First-principles data

At the HSE06 on r²SCAN+rVV10 geometries level, centrosymmetric orthorhombic (Pbcn) Hf0.75Zr0.25O2 with Ge dopants on 6.25% of the metal sites (stress-free, Hf23Zr7Ge2O64 SQS supercell, one configuration) (remark: not checked against measurements) shows a theoretical band-gap energy (counting any defect levels) of 5.9 eV.
At the harmonic transition-state theory on optB88-vdW//rev-vdW-DF2 level, the reaction Al(CH3)* + H* → Al* + CH4* on Al/Cu-terminated η2-CuAl(001) (axes b < c < a) (remark: the same calculation in rev-vdW-DF2 missed its lab check on barriers) shows a log10 of the reverse rate constant in s⁻¹ at 300 °C, per site at unit coverages of -1.3.
According to harmonic transition-state theory on RPBE//rev-vdW-DF2, the reaction NH3* → NH2* + H* on Ir(211) precovered with 1.8 CH2CHCH2 per nm² (1.09 nm² cell) has a base-10 logarithm of the forward reaction rate constant in s⁻¹ at 200 °C of 4.9, a base-10 logarithm of the forward reaction rate constant in s⁻¹ at 300 °C of 6.3, a base-10 logarithm of the forward reaction rate constant in s⁻¹ at 400 °C of 7.3 and a log10 of the reverse rate constant in s⁻¹ at 300 °C, per site at unit coverages of 0.2.
At the PBE0-D3(BJ)//ωB97X-D3(BJ) level, gaseous PMe2(SiMe3) (name: dimethyl(trimethylsilyl)phosphine) (remark: not checked against measurements) shows a vertical IP of 7.86 eV and an adiabatic ionization energy of 7.10 eV.
According to r2SCAN meta-GGA, an In atom (bonded to 4 O; to 5 O without the defect; 3.29 Å from the defect) at an O vacancy (charge +2; the missing O was bonded to 2 In and 1 Zn; nearest metals Zn at 2.3 Å, In at 2.5 Å, In at 2.9 Å, Zn at 3.2 Å and In at 3.2 Å) in amorphous In-Zn-O with In:Zn = 5:1 (remark: not checked against measurements; a learned potential made the glass; without the cell's charged background, about 0.2 eV higher per unit of positive charge; with the core hole its sign may differ) has an initial-state In 1s core-level shift (CLS) from the mean In binding energy in the defect-free film of 0.53 eV and an initial-state In 1s core-level shift (CLS) from the same atom's binding energy in the pristine structure of 0.23 eV.
According to r2SCAN meta-GGA, interstitial Ge in Mo2N (I41/amd) (remark: not checked against measurements; the host's order may not be its lowest; the perfect host can distort, which makes this less sure; the ideal crystal is unstable in this method; a lower, disordered structure isn't counted) has a dissolution energy of Ge, referenced to bulk Ge of 4.02 eV.
At the r2SCAN meta-GGA level, an O atom (bonded to 2 In and 2 Ga at 1.90 to 2.30 Å) in amorphous In-Ga oxide (In:Ga = 2:1) (defect-free, quenched sample 5) (remark: such values missed their lab check; a learned potential made the glass; the sign means little, as η is near 1) shows a ¹⁷O quadrupole coupling C_Q (eQV_zz/h) of 1.97 MHz and an asymmetry parameter of the nuclear quadrupole interaction of 0.95.
According to DFT (PBEsol), the band of the antisymmetric deformation of CH3 bonded to C (4 modes per cell) at the reacting site after the step AlMe2(OiPr) → AlMe(OiPr)* + Me* on bare Mo(110) surface (1.1 nm² surface cell) (remark: such values missed their lab check in r2SCAN+rVV10; the product may have lower forms) has an intensity-weighted average harmonic wavenumber of 1404 cm-1.
According to r²SCAN+rVV10, t-phase (P42/nmc) Hf0.5Zr0.5O2 with Ga and Sc dopants on 3.12% and 3.12% of the cation sites and compensating vacancies on 1.56% of the O sublattice (stress-free, Hf15Zr15GaScO63 SQS supercell, one configuration) (remark: the tetragonal cell is distorted, and is tetragonal only on average) has a volumetric mass density of 8.080 g/cm³ and an effective phonon frequency of the polar modes of 221 cm-1.
At the DFT-LDA level, the P21/c monoclinic phase of Hf0.5Zr0.5O2 with La dopants at 12.5% of cation sites and charge-neutralizing O vacancies at 3.12% of sites (film constrained in plane to the (001) net of the polar phase, biaxially strained by 0%, own lowest-energy orientation, alloy modeled by one Hf14Zr14La4O62 SQS) (remark: not checked against measurements) shows a film energy relative to the polar orthorhombic phase (Pca2_1) film of 7.1 meV per formula unit.
According to r2SCAN meta-GGA, an Au-for-In substitution in c-indium oxide (In site, CN = 6 (O), d_avg = 2.19 Å, M = 1 μB (q = +1), 0 μB (q = 0), metastable at q = +1) (remark: one charge is never the lowest (negative U); this method missed its lab check) has a charge-state transition level (+/0) referenced to the VBM of 0.69 eV and a charge-state transition level (+/0) under the CBM of 0.98 eV.
According to HSE06 (relaxed in HSE06), O vacancy in amorphous In–Si–Zn–O with a cation ratio In:Si:Zn of 3:1:2 (remark: a learned potential made the glass; probably too shallow; leaves out levels buried in the valence band; some of its traps are shallow in r2SCAN, and may ionise in a larger cell) has a σ of the occupied KS defect level over sites, charge 0 of 0.33 eV.
According to r²SCAN+rVV10, rock salt ZnO with S on 2.08% of the anion sites (fully relaxed Zn48O47S supercell) (remark: the same calculation in HSE06 missed its lab check) has a theoretical band-gap energy (counting any defect levels) of 1.5 eV.
At the r²SCAN+rVV10 level, a C atom (bonded to 3 H and N; one of 8 alike) of intact adsorbed Ge(NMe2)4 on pristine Cu(111) (adsorbed at an areal density of 1.14/nm²) shows a length of the shortest carbon–hydrogen bond of 1.09 Å, a d_max(C–H) of 1.10 Å, a d(C–N) of 1.47 Å and a vertical position with respect to the top non-H surface atom prior to adsorption of 2.9 Å.
At the r²SCAN on r²SCAN+rVV10 geometries level, one Ar atom in vitreous MgAl2O4 (at one cell's bottleneck, in a ring of 4 Al, 1 Mg and 5 O atoms, centred 1.29 Å from the nearest atom of the undisturbed glass, closest contact Ar to Al 2.23 Å) (remark: not checked against measurements; a learned potential made the glass; bonds of the glass change; a lower path may be missing) shows an overall permeation barrier along the optimal minimum-energy path (MEP) through the glass, referenced to the isolated gas species of 5.66 eV and a diffusion activation energy ED (maximum along the most favourable pathway through the glass, measured from the most stable site) of 3.57 eV.
According to RPBE//r²SCAN+rVV10, the ligand transfer F* + SiCl2(CH3)2 → Cl* + SiFCl(CH3)2, which hands Cl to a top Sc atom (originally bonded to 6 F) on ScF3(100) at its sixfold site (1.62 nm² cell) (remark: not checked against measurements) has an energy of the most strongly bound state found relative to the separated reactants of -0.58 eV.
At the BEEF-vdW on rev-vdW-DF2 geometries level, an ordered monolayer of the phosphonic acid C6H6F9O3P (R-PO(OH)2 → RPO3H* + ½ H2, R = 1H,1H,2H,2H-perfluorohexyl) on bare (110)-oriented RuAl surface (coverage 2.66 molecules nm⁻², 1 per surface cell) (remark: this kind of calculation missed its lab check; r2SCAN+rVV10's magnetism here may be an artefact; such changes were mostly too negative) shows an overlayer-induced change in work function ΔW of 0.02 eV.
According to DFT (PBEsol), diffusion of the interstitial H along the coincidence interface of IrAl(110) with Ta-terminated WC-type TaN(0001) (9:16 lattice match, 5.9° rotation, strains of -0.4% and -4.2% in TaN) (remark: the same calculation in r2SCAN missed its lab check; an idealized interface) has a migration activation energy Ea,m parallel to [001] of 0.67 eV, a migration activation energy Ea,m parallel to [1-10] of 0.67 eV, a migration barrier along the easiest direction, referenced to bulk of 0.11 eV and a migration barrier in the easiest direction minus the bulk's, plus the segregation energy of -1.40 eV.
At the PBE0-D3(BJ)/SMD//B3LYP-D4 level, H3O⁺-assisted hydrolysis of Sn(OH)3–OSn(OH)3 (a cluster mimicking SnO2) at the Sn–O bond in water (reactants plus 3 explicit H2O, etchant conc. 1 M, hydrolysis route) (remark: this method missed its lab check; the change with temperature is unreliable; the metal has fewer neighbors than in many solids, so may react far more easily than its film; the metal may hold too few waters; ωB97M-V's barriers on metals are below measured ones; forms with a further bridge, which can be much lower, were left out) shows a log10(k_Eyring/s⁻¹) per bond at 80 °C with 1 mol/L etchant of 6.7 and a log10(k_Eyring/s⁻¹) per bond at 160 °C with 1 mol/L etchant of 7.6.
According to HSE06 on r²SCAN geometries, an O atom (bonded to 1 Ga and 3 Zn; 1.71 Å from the defect) at an O vacancy holding two H (charge +2; as one H on metal and a hydroxyl; the missing O was bonded to 4 Zn; nearest metals Zn at 1.9 Å, Zn at 2.0 Å, Zn at 2.4 Å, Zn at 2.7 Å and Zn at 3.5 Å) in amorphous Ga-Zn-O with Ga:Zn = 1:5 (remark: such values missed their lab check; a learned potential made the glass) has a ¹⁷O quadrupole coupling C_Q (eQV_zz/h) of -3.49 MHz.
According to r²SCAN+rVV10, Pca2₁ ZrO2 with 6.25% Lu on cation sites, compensated by vacancies on 1.56% of O sites (film orientation (111), biaxial strain -2%, one Zr30Lu2O63 SQS, switching path: uniform, via Pbcm, oxygen through the cation planes) (remark: this method missed its lab check; real films switch at far lower fields) has an ideal coercive field from the steepest point of the switching energy profile, forward of 14.1 MV/cm and a homogeneous-switching coercive field from the path's steepest slope, backward of 12.9 MV/cm.
According to r²SCAN molecular dynamics, one impact of a neutral 50 eV Ar atom on p(2×2)-reconstructed Si(100) (initially bare, buckled dimers) after an uptake of 13.5 F atoms nm⁻² (incident along the normal, on a line that passes 1.99 Å from F 0.9 Å above the top and 1.23 Å from F 0.2 Å below the top, slab at 0 K, at the moment of the greatest force on the projectile) (remark: one trajectory, not a mean) has a force on the bombarding species of 23.9 eV/Å, a nearest-neighbour projectile–F separation dNN of 1.62 Å, a projectile depth below the topmost host atom (negative if above) of -0.44 Å and an instantaneous projectile kinetic energy of 37.03 eV.
According to HSE06 on r²SCAN geometries, an O atom (bonded to 3 In and 1 Ga at 1.86 to 2.27 Å) in amorphous In-Ga oxide (In:Ga = 3:1) (defect-free, quenched sample 6) (remark: such values missed their lab check; a learned potential made the glass) has a ¹⁷O quadrupole coupling C_Q (eQV_zz/h) of -1.66 MHz.
According to HSE06 on r²SCAN+rVV10 geometries, wurtzite-structure AlN containing 16.7 at.% calcium and 16.7 at.% zirconium relative to total cations (film orientation (0001), biaxial strain -1%, one Al32Ca8Zr8N48 SQS, switching path: uniform, via layered hexagonal) has a theoretical band-gap energy (at the transition state) of 2.2 eV.
At the PBEsol on HSE06 geometries level, a Fe-for-Y substitution in C-type yttrium oxide (net charge +2, electron spin 3/2, host Y site with 6 bonds to O averaging 2.28 Å, symmetry close to S6) shows a N↑ − N↓ summed over all Fe atoms of 2.52 electrons, a N↑ − N↓ summed over all O atoms of 0.44 electrons and a N↑ − N↓ summed over all Y atoms of 0.04 electrons.
According to vdW-DF2, CF2 adsorbed on Pt(111)-(2×2)-O with 0.25 ML O in fcc hollows (coverage 0.94 per nm², reacted: COF2 (with O from the surface, unbound)) (remark: not checked against measurements; other products may be lower) has an energy of reactive adsorption from the gas phase, negative for exothermic adsorption of -3.02 eV.
According to transition-state theory with Eckart tunneling on PW6B95-D3(BJ)//ωB97X-D3(BJ), the gas-phase abstraction W((CH3)3CN)2(N(CH3)2)2 + CH3 → W((CH3)3CN)2(CH3NCH2)(N(CH3)2) + CH4 (remark: not checked against measurements) has a log10 k at 100 °C (high-pressure limit, k in cm³ molecule⁻¹ s⁻¹) of -16.1, a log10 k at 200 °C (high-pressure limit, k in cm³ molecule⁻¹ s⁻¹) of -15.7, a log10 k at 300 °C (high-pressure limit, k in cm³ molecule⁻¹ s⁻¹) of -15.3 and a log10 k at 400 °C (high-pressure limit, k in cm³ molecule⁻¹ s⁻¹) of -15.0.
At the r²SCAN+rVV10 level, tetragonal (P42/nmc) ZrO2:Sr with Sr at a cation-site fraction of 6.25% and compensating V_O at an O-site fraction of 3.12% (film constrained in plane to the (111) net of the polar phase, biaxially strained by 0%, own lowest-energy orientation, alloy modeled by one Zr30Sr2O62 SQS) (remark: this method missed its lab check) shows a film energy relative to the polar orthorhombic phase (Pca2_1) film of -9.3 meV per formula unit.
According to r²SCAN+rVV10, a Ge dangling bond (backed by two Ge and one Si) near the interface of SiO2 on relaxed Si0.25Ge0.75(001) (0.5 Å into the Si0.25Ge0.75 from interface 2, total charge 0, reaction: Ge• + HF → Ge-F + H) (remark: one path at one site in one model; a route with other bond changes is lower; not checked against measurements) has an activation energy of the forward reaction of 1.83 eV and a reverse reaction barrier of 0.42 eV.
At the transition-state theory on r²SCAN+rVV10 level, the etch step (*N)2(*NH)Si(NH2) + HF(g) + MeOH(g) → (*N)2(*NH)SiF + CH3OH(g) + NH3(g) (HF replacing NH2, with MeOH as the proton's relay) on β-Si3N4(0001) passivated by 6.0 NH2 and 6.0 NH per nm² (1.50 nm² supercell) (remark: this method missed its lab check on barriers; other bonds change too) shows a log10 of the rate constant (s⁻¹) from the adsorbed state at 25 °C of -7.6, a log10 of the rate constant (s⁻¹) from the adsorbed state at 250 °C of 1.3 and a log10 of the rate constant (s⁻¹) from the adsorbed state at 600 °C of 6.1.
According to DFT (PBEsol), the band of the Si-O stretch of O bonded to Hf and Si (mixed with the Hf-O stretch of O bonded to Hf and Si; O-C stretch of CH3 bonded to O; one mode per cell) at the reacting site before the step O-Hf(OMe)3* + H2O → O-Hf(OH)(OMe)2* + MeOH (earlier: Hf(OMe)4 monomer binds at O-H and loses OMe as MeOH) on SiO2(101) (α-cristobalite, 4.9 single silanols/nm²) (1.6 nm² surface cell) (remark: such values missed their lab check in r2SCAN+rVV10) has a wave number (harmonic) of 1021 cm-1.
At the r2SCAN meta-GGA level, a N-for-O substitution next to a Si-for-Hf substitution in ordered Hf0.5Zr0.5O2 (Pc, No. 7) (polar orthorhombic phase, Hf and Zr in alternate (001) planes, charge +2, at a 4-fold site of O, C1 symmetry, local vibrational mode: the highest of 4, mainly a stretch of O-N) (remark: its lab check passed, but had no case like this) shows a harmonic ¹⁴N → ¹⁵N isotope shift for the defect N atom of -16.8 cm-1 and a harmonic isotopic shift on replacing ¹⁶O with ¹⁸O at a site 1.37 Å from the defect's N of -30.4 cm-1.